Q: What does r²SCAN give for CaAl2S4 [Fddd, orthorhombic]?
A: The static dielectric constant is 9.4.

Task: estimate the r²SCAN result for rosiaite-type PbSb2O6.
Answer: shortest Sb–O bond length 2.00 Å and shortest Pb–O bond length 2.57 Å

Task: estimate the r²SCAN result for Bi2SiO5 [Cmc21].
Answer: largest thickness-shear coupling k² 18.6 %, largest effective transverse piezoelectric coefficient of a clamped film 2.30 C/m2 and maximum piezoelectric energy-harvesting figure of merit (FOM) 11.9 GPa

Task: estimate the r²SCAN+rVV10 result for SrCd2As2 [P-3m1, trigonal].
Answer: vibrational Helmholtz free energy at 50 K 21 meV per atom, vibrational Helmholtz free energy at 100 K 15 meV per atom, vibrational Helmholtz free energy at 200 K -11 meV per atom, vibrational Helmholtz free energy at 298 K -48 meV per atom, vibrational Helmholtz free energy at 600 K -207 meV per atom and vibrational Helmholtz free energy at 1000 K -478 meV per atom

Q: What does HSE06 with spin–orbit coupling give for mobile electrons in ScCl3 [R-3, rhombohedral]?
A: The thermoelectric power (TEP) at 600 K with doping of 1e+18 per cubic centimetre is -839 μV K⁻¹, the thermoelectric power (TEP) at 600 K with doping of 1e+19 per cubic centimetre is -641 μV K⁻¹, the thermoelectric power (TEP) at 600 K with doping of 1e+20 per cubic centimetre is -442 μV K⁻¹ and the thermoelectric power (TEP) at 600 K with doping of 1e+21 per cubic centimetre is -242 μV K⁻¹.

Task: estimate the r²SCAN+rVV10 result for CsRbSnTeS2 [C2/m, monoclinic] (300 K).
Answer: median mean free path of heat-carrying phonons 6.4 nm, median group velocity vg of the heat carriers 1.6 km/s and median lifetime of heat-carrying phonons 3.8 ps

Q: What does r²SCAN give for alpha-LiNbWO6 (remark: signs depend on the cell's orientation)?
A: The EO coefficient r41 is -56.4 pm/V and the EO coefficient r63 is -0.72 pm/V.

Task: estimate the r²SCAN result for KGa(SeO3)2 [Pnma] (at 300 K).
Answer: phononic part of the thermal conductivity 2.0 W m⁻¹ K⁻¹, lattice thermal conductivity without isotope scattering 2.0 W m⁻¹ K⁻¹, lattice thermal conductivity at a grain size of 100 nm 1.7 W m⁻¹ K⁻¹, lattice contribution to the thermal diffusivity 0.91 mm²/s, volumetric specific heat at constant volume 2.17 MJ/(m³ K) and heat-capacity-weighted mean anharmonic linewidth relative to frequency (%) 3.3

Q: What does r²SCAN give for LaTaO4 [P2/c, monoclinic] (600 K)?
A: The phonon frequency at which cumulative κ_lat reaches 50% of the total is 63 cm-1 and the phonon frequency at which cumulative κ_lat reaches 90% of the total is 367 cm-1.

Task: estimate the r²SCAN result for HoTe3 [Cmcm, orthorhombic].
Answer: superconducting energy gap in the absence of 4f moments 0.26 meV, relative variation of the superconducting energy gap with 4f local moments excluded 68 %, London penetration depth λL without 4f magnetic moments 42 nm, superconducting coherence length without 4f magnetic moments 750 nm, γ (with electron-phonon mass enhancement) 2.9 mJ/(K² mol of formula units) and total density of states at EF (spin up + spin down) 0.19 per eV per atom

Task: estimate the r²SCAN result for NbOBr3 [P-421m, tetragonal].
Answer: n (E ⊥ c) 2.158 and refractive index for light polarized along the c axis 2.139

Q: What does r²SCAN+rVV10 and r²SCAN give for HgGeSe [P3m1]?
A: The stiffness coefficient c11 is 54.4 GPa, the stiffness coefficient c12 is 16.2 GPa, the stiffness coefficient c13 is 16.9 GPa, the stiffness coefficient c33 is 20.9 GPa, the stiffness coefficient c44 is 2.2 GPa and the stiffness coefficient c14 is -3.5 GPa.

Task: estimate the r²SCAN result for verneite (Na2Ca3Al2F14) (remark: signs depend on the cell's orientation).
Answer: piezoelectric constant d14 4.4 pC/N

Q: What does r²SCAN give for HfS2 [P21/m, monoclinic] (600 K)?
A: The median mean free path of heat-carrying phonons is 26 nm, the median group velocity vg of the heat carriers is 2.4 km/s and the median lifetime of heat-carrying phonons is 10 ps.

Q: What does r²SCAN give for AlCr5S8 [F-43m, cubic] (600 K)?
A: The third-order anharmonic force in classically sampled thermal configurations as a percent of the harmonic force is 24, the Γ_4ph as a percentage of Γ_total for heat-carrying phonons is 7 and the percent of lattice heat conduction due to interband phonon tunneling is 4.

Task: estimate the HSE result for SrCaSeS [R3m].
Answer: ε∞ 4.61, n 2.15, Δn 0.001, reflectivity below the band gap 0.133 and electronic polarizability volume 13.8 Å³ per formula unit